Cu2ZnSnS4 (space group P-42m), neutral Cu vacancy, 32-atom cell, from the pure elements by DFT (PBEsol) -> defect formation energy 0.84 eV